Simulation summary

Compound, Space group, Case, Functional, Remark, Result
cubic W, "Im-3m, cubic", "manganese as a solute on the (110) face, unreconstructed, with the step along [1-11], on the vicinal (5 4 -1) surface with terraces 11.6 Å wide, one Mn per 8.2 Å of step, with Mn as an adatom on the terrace", RPBE on rescaled PBEsol geometries, -, Mn magnetic moment 3.5 Bohr magnetons
hydrogen interstitial near the heterointerface of an amorphous Al2O3 film on amorphous Si3N4, -, "2.4 Å into the amorphous Si3N4 from interface 2, bonded to 1 N at charge +1, bonded to 1 Si at charge -1, Fermi level at the VBM of amorphous Si3N4, against H2 molecules", r²SCAN, one site in one model; not converged with the cell's size; not checked against measurements, formation energy of the -1 charge state 1.11 eV
H-decorated C_Si near the interface of SiO2 on 4H-SiC(11-20), -, 0.9 Å into the 4H-SiC from interface 1, HISS, one site in one model; its depth differs with its charge; not checked against measurements, "binding energy Eb referenced to an isolated H atom, positive for a bound state, with the defect charge unchanged at 0 2.10 eV"
"4H-SiC(0001), with one OH on each top Si atom", -, "reaction O-H* + InMe3 → O-InMe2* + CH4 (first ligand exchange), 0.98 nm² cell", transition-state theory on HSE06-D3(BJ)//r²SCAN+rVV10, r2SCAN+rVV10 missed its lab check on barriers; on the hexagonally stacked one of this polytype's two terraces, log10 of the number of barrier crossings per second per free site from the gas at 1 Torr and 100 °C 1.0; log10 of the number of barrier crossings per second per free site from the gas at 1 Torr and 200 °C 0.7; log10 of the number of barrier crossings per second per free site from the gas at 1 Torr and 300 °C 0.5; log10 of the number of barrier crossings per second per free site from the gas at 1 Torr and 400 °C 0.4; common logarithm of the rate coefficient in s⁻¹ for reaction from the adsorbed state at T = 100 °C 5.3; common logarithm of the rate coefficient in s⁻¹ for reaction from the adsorbed state at T = 200 °C 6.8
diffusion of the interstitial F along the coincidence interface of tetragonal WSi2(110) with Ti-terminated TiN(111), -, "matched at 4:9 surface cells, rotated by 0.2°, TiN strained by 1.2% and 0.4%", PBEsol, the same calculation in r2SCAN missed its lab check; an idealized interface, segregation energy relative to the same defect in bulk WSi2 (negative = favourable) -4.32 eV
a-In-Ga-O (cation ratio In:Ga = 1:5), -, "O atom (bonded to 2 In and 1 Ga; 2.98 Å from the defect) at an O vacancy (charge 0; the missing O was bonded to 1 In and 2 Ga; nearest metals Ga at 1.3 Å, Ga at 1.4 Å, In at 2.6 Å, Ga at 3.3 Å and In at 3.7 Å)", HSE06 on r²SCAN geometries, such values missed their lab check; a learned potential made the glass, nuclear quadrupole coupling constant C_Q of ¹⁷O 5.00 MHz
F-terminated m-ZrO2(-111) (18.0 F nm⁻²), -, "reaction Zr(OCH3)3* + F* → Zr vacancy + ZrF(OCH3)3(g) at a top Zr atom (originally bonded to 6 F; already out on the surface, 6.4 Å from its lattice site), in a rebuilt form of the surface, 1.33 nm² cell", r²SCAN+rVV10, "not checked against measurements; includes a rearrangement of the surface; the surface has many rebuilt forms, and lower ones may exist; the surface is metastable, as it has a lower form", E_des of the etch product 3.63 eV
monoclinic P21/c ZrO2 co-doped with Ca (6.25%) and Mo (6.25%) on the cation sublattice, -, "stress-free, one quasi-random Zr28Ca2Mo2O64 cell", r²SCAN, not checked against measurements, "energy difference from the polar Pca2_1 phase, E − E(Pca2_1) -35.3 meV per formula unit"
cluster of 6 Fe atoms on Ti(0001), -, unreacted with the surface, RPBE, "the same calculation in r2SCAN+rVV10 missed its lab check; a larger cell may hold a lower, longer shape; the slab's magnetism may be an artefact; its magnetic state differs between methods", heaped or upright minus flat-lying energy difference 0.51 eV
c-Si, -, "Zn substitutional next to a Co interstitial defect (Zn_{Si}–Co_{i}), net spin 1 μB at charge 0 and 2 μB at charge -1", HISS, the spin is unsure; this method missed its lab check, (0/1−) acceptor level above the valence band 0.52 eV; (0/1−) acceptor level below the conduction band 0.90 eV
Si–O bond scission in Si(CH3)2(OH)–OSiH3 (low-k SiCOH cluster model) by HF together with H3O⁺ in water, -, "3 further explicit waters, etchant at 1 mol/L, its parts already together, direct path with no adduct", ωB97M-V/SMD//B3LYP-D4, this method missed its lab check, "E_rel(TS) vs. separated reactants, Si-F forming, Si-O breaking, 2 H transferred 29.5 kJ mol⁻¹"
decomposition of chemisorbed or physisorbed SiFI3 to surface-bound SiI3 and F on Co/Si-terminated CoSi2(110), -, -, RPBE//rev-vdW-DF2, not checked against measurements, ΔrE for separately adsorbed species -0.81 eV
wurtzite AlN, P63mc, "S on N's site next to Zr on Al's site, charge +1, spin 1/2, about Cs symmetry, nucleus: Al with 4 N at 1.86 to 1.90 Å, 3.23 Å from the atom with the most spin, mean of 2 alike", HSE06, -, net unpaired spin inside the atomic Voronoi polyhedron 0.006 electrons; spin-up minus spin-down s occupation in the atom's PAW sphere 0.001 electrons; local p-channel spin population (PAW-sphere projection) 0.001 electrons
RuCp2 adsorbed on Ru(10-11), -, -, r²SCAN+rVV10//rev-vdW-DF2, the same calculation in rev-vdW-DF2 missed its lab check on binding energies, Gibbs free energy change on adsorption (harmonic) at 300 °C and 10 Pa -0.19 eV; Gibbs free energy change on adsorption (harmonic) at 400 °C and 10 Pa 0.06 eV
cubic KTaO3, "Pm-3m, cubic", "cubic perovskite structure, in tension along [110], other stresses relaxed", r²SCAN, "run without spin, though a magnetic state lies lower at the highest stress; past the first instability in r2SCAN", lateral strain normal to both the tensile axis and [001] at 30% elongation -4.8 %; lateral strain normal to both the tensile axis and [001] at 32.5% elongation -4.7 %; lateral strain normal to both the tensile axis and [001] at 35% elongation -4.6 %; lateral strain normal to both the tensile axis and [001] at 37.5% elongation -4.6 %; lateral strain normal to both the tensile axis and [001] at 40% elongation -4.5 %; lateral strain normal to both the tensile axis and [001] at 42.5% elongation -4.6 %
metathesis reaction InH2(CH3) + SiH4 → InH3 + SiH3CH3 in the gas phase, -, -, r²SCAN-D4//ωB97X-D3(BJ), not checked against measurements, enthalpy barrier at 298 K with respect to the free reactants on the singlet potential energy surface 111.5 kJ mol⁻¹